First-principles data

## half-Heusler PbPdZr
HSE06 results
polycrystalline Poisson's ratio ν (Hill average): 0.302
polycrystalline P-wave velocity: 4.384 km/s
polycrystalline transverse sound velocity: 2.335 km/s
Debye temperature (elastic): 277.1 K

## HfN8Si5 (space group F-43m)
GFN1-xTB (tight binding) results
polycrystalline Poisson's ratio ν (Hill average): 0.278
polycrystalline P-wave velocity: 8.158 km/s
polycrystalline transverse sound velocity: 4.526 km/s
Debye temperature (elastic): 704.5 K